compound	case	method	remark	quadrupole coupling C_Q of ¹⁷O [MHz]
underdense amorphous InGaZnO4 of density 5.24 g/cm³	O atom (bonded to 2 In and 1 Zn; to 2 In and 2 Zn without the defect; 1.92 Å from the defect) at interstitial H (charge +1; as a hydroxyl; nearest metals Zn at 2.6 Å, Zn at 2.6 Å, In at 2.8 Å, In at 2.9 Å and Ga at 3.2 Å)	HSE06 on r²SCAN geometries	such values missed their lab check; a learned potential made the glass	2.92